First-principles data

Q: What does DFT-r2SCAN give for YLuO3 [P63/mmc, No. 194]?
A: The strain at the best match to GaN(0001) that keeps its symmetry is 0.8 %, the smallest cell that fits GaN(0001) within 2% is 35 Å², the strain at the best simple match to GaN(0001) that keeps its symmetry is 12.7 % and the strain at the best simple match to GaN(0001) is 12.7 %.

Q: What does DFT-r2SCAN give for NH4NaLi2Lu3Be2F17 [R3, No. 146]?
A: The strain at the best match to GaN(0001) that keeps its symmetry is 1.0 %, the smallest cell that fits GaN(0001) within 2% is 26 Å², the strain at the best simple match to GaN(0001) that keeps its symmetry is 1.0 % and the strain at the best simple match to GaN(0001) is 1.0 %.

Q: What does DFT-r2SCAN give for LuBO3 [P63/m]?
A: The strain at the best match to GaN(0001) that keeps its symmetry is 1.1 %, the smallest cell that fits GaN(0001) within 2% is 35 Å², the strain at the best simple match to GaN(0001) that keeps its symmetry is 1.1 % and the strain at the best simple match to GaN(0001) is 1.1 %.

Task: estimate the DFT-r2SCAN result for NH4Li3CaLu3BeF17 [R3, No. 146].
Answer: strain at the best match to GaN(0001) that keeps its symmetry 2.0 %, smallest cell that fits GaN(0001) within 2% 114 Å², strain at the best simple match to GaN(0001) that keeps its symmetry 2.0 % and strain at the best simple match to GaN(0001) 2.0 %